Computed values

r2SCAN+U gives monoclinic Na₅TlCo₂Hf₂V₆O₂₄ (space group C2/c) (remark: the magnetic order is undecided) a largest local moment of 2.61 μB, a μ0M of 0.14 T and an E(lowest non-FM order) − E(FM) of 0.0 meV per magnetic atom.
r2SCAN+U predicts that Y4NiV3O16 (space group C222) (element: O) has an O vacancy formation energy E_vac at the surface of -0.55 eV.